At the HSE06+D3(BJ) level, an I-for-Se substitution (I_Se) (site 1 of 3) in PtS3Se3Sn2 (P3m1) (1 out of 12) shows a theoretical E_gap (HOMO-LUMO) of 0.000 eV.
According to BEEF-vdW, As substituting for O (site 3 of 3) in La3SnO3 (P-1) (1 in 12) has a DOS within ~0.4 eV of E_F of 0.220 states/eV per atom.
According to optB88-vdW, Pb substituting for Al in La3Al2O7 (I4/mmm) (1 in 8) (remark: doubtful: it includes the strain energy of another functional's geometry) has a substitution energy E_sub of 7.64 eV.
At the AM05 level, a PtV2(1 0 1) slab (I4/mmm) (12.9-Å-thick slab) (remark: doubtful: it includes the strain energy of another functional's geometry) shows a surface energy γ of 2.89 J m-2.
According to HSE06, the (100) surface of FePt4 (I4/m) (9.2 Å film) has an E_vac − E_F of 5.01 eV.
According to PET-MAD-S 1.6 (machine-learned potential), the (100) surface of Mg6CuZn (I4/mmm) (11.0 Å film) has a surface energy γ of 0.86 J m-2.
At the MACE-MPA-0 (machine-learned potential) level, a neutral Co-on-Ni antisite in NiCo2Te4 (I41/amd) (28-atom cell, from the pure elements) shows an energy of formation of 0.48 eV.
At the PET-OMAD-S (machine-learned potential) level, neutral antisite Ti on the Al sublattice (Ti_Al) in AlC4Ta2Ti (P2/m) (32-atom simulation cell, with respect to the elemental phases) shows an energy of formation of -2.92 eV.
According to PBEsol, an Ag-for-vanadium substitution (Ag_V) in HfO7V2 (Pa-3) (1 out of 8) has a M_tot per cell of 2 μB and a largest local magnetic moment (spin contribution) of 0.648 μB.
According to r²SCAN, a neutral Zr monovacancy (v_Zr) in Al3VZr2 (R-3m) (24 atoms per supercell) (remark: doubtful) has a DOS within ~0.4 eV of E_F of 0.616 states/eV per atom, a spin polarization near E_F of 7.30 %, a M_tot per cell of 4.272 μB and a largest local magnetic moment (spin contribution) of 1.835 μB.
At the MS-B86bl level, AsBiTe3 (P21/m) shows an average electron effective mass of 0.17 mₑ.
According to r²SCAN, an In-for-Co substitution (In_Co) in CsCl-type CoSi (Pm-3m) (dopant: In, 12.5%) has a DOS within ~0.4 eV of E_F of 0.550 states/eV per atom, a spin polarization near E_F of -45.20 % and a largest local magnetic moment (spin contribution) of 0.534 μB.
At the r²SCAN level, a neutral C interstitial in MoZn3 (Pm-3m) (32-atom cell) shows a largest host-atom relaxation distance of 0.151 Å.
According to PBEsol, a neutral Pd monovacancy (V_Pd) in Au4Ba3Pd4 (I-42m) (33 atoms per supercell) (remark: doubtful: the average over energy may be far from the value at the Fermi level itself, and can even change the other way) has a DOS within ~0.4 eV of E_F of 0.251 states/eV per atom.
At the B3PW91 level, Pd substituting for Si (site 1 of 4) in 8H-SiC (P63mc) (3.12% Pd) (remark: doubtful: a hybrid seldom loses a moment, so this one has probably kept a false state from its start) shows a theoretical widest band gap in the vicinity of the Fermi level of 0.930 eV, a theoretical E_gap (HOMO-LUMO) of 0.930 eV, a M_tot per cell of 0.000 μB and a largest local magnetic moment (spin contribution) of 0.000 μB. In experiments on undoped SiC (8H, P63mc), the band gap is 2.86 eV (indirect, exciton gap).
At the r²SCAN level, a neutral P monovacancy (V_P) (site 1 of 5) in AsGaIn5P5 (Pmm2) (24 atoms per supercell) (remark: doubtful) shows a M_tot per cell of 0.482 μB and a largest local magnetic moment (spin contribution) of 0.066 μB.
At the HSE06+D3(BJ) level, a Nb-for-Hf substitution (Nb_Hf) (next to 3 S and 3 Se) in ordered HfSSe0.25Te0.75 (P3m1) (1 out of 12) (remark: doubtful: it includes the strain energy of another functional's geometry) shows a substitution energy E_sub of 2.74 eV.
At the EAM (force field) level, Ti6CoCu5 (C2/m) shows a softest optical mode frequency at q = 0 (negative if unstable) of 36.17 cm⁻¹.
At the r²SCAN level, a neutral native F interstitial (F_i) in CaF6InV (P312) (27 atoms per supercell) shows a theoretical E_gap (HOMO-LUMO) of 0.000 eV.
At the mBEEF level, a Zr-for-Hf substitution (Zr_Hf) in BiHfMg (I4/mmm) (1 out of 10) shows a DOS within ~0.4 eV of E_F of 0.431 states/eV per atom.
According to HSE12, a B-for-Ga substitution (B_Ga) (site 4 of 5) in ordered Ga0.625Al0.375N (R3m) (dopant: B, 5%) has a theoretical widest band gap in the vicinity of the Fermi level of 3.967 eV and a theoretical E_gap (HOMO-LUMO) of 3.967 eV.
According to r2SCAN+rVV10, a neutral Mo monovacancy (V_Mo) (site 1 of 3) in Mo3Se5Te3Ti (P1) (24-atom simulation cell, with respect to the elemental phases) has an energy of formation of 4.39 eV.
According to PET-OMat-S (machine-learned potential), a FeSSe(0 1 0) slab (P21/c) (13.8-Å-thick slab) has a surface energy γ of 0.91 J m-2.
At the v2-sregTM level, Sc2RuIn (P4/mmm) shows a DOS within ~0.2 eV of E_F of 0.345 states/eV per atom.
According to HISS, a thin (110)-oriented layer of BeSb2Sn (approximately 11 Å thick, indexed in the ordered unit cell, with P on the outermost Sb sites) has an EA of 4.66 eV.
According to PBEsol, B2FeW2 (P4/mbm) has a density of 14.36 g/cm³, a mean NN distance of 2.118 Å, a lattice parameter a of 5.711 Å, a c-axis length of 3.156 Å and a W–neighbour distance averaged over the 6 closest atoms of 2.319 Å. In the lab, B2FeW2 (P4/mbm) shows a = 5.69, c = 3.162 Å (U3Si2 type, high-temperature phase).
At the WC level, Co2AlGa3 (Pn-3m) shows a theoretical energy gap of 0.00 eV.
At the PET-MAD-S 1.6+D3(BJ) (machine-learned potential) level, AlAsSSi (P3m1) (remark: without LO-TO splitting) shows a maximum zone-center phonon frequency (no LO-TO splitting) of 495 cm⁻¹.
According to PET-OMat-S (machine-learned potential), an Al3CoNiRh(11-20) slab (P3m1) (8.2-Å-thick slab) has a surface energy γ of 1.63 J m-2.
At the r2SCAN+D3(BJ) level, a neutral O interstitial in TiSnS3Se (P3m1) (36-atom cell) shows a largest host-atom relaxation distance of 0.682 Å.
According to PBEsol, a Mg5Pd2Sr(0 1 0) slab (Immm) (12.2-Å-thick slab) has an E_vac − E_F of 3.25 eV.
At the HSE06 level, F3V (Pm-3m) shows a largest local magnetic moment (spin contribution) of 1.883 μB.